* FeSc4Zn3 (P4/mmm): PET-OMat-S (machine-learned potential) B0 76 GPa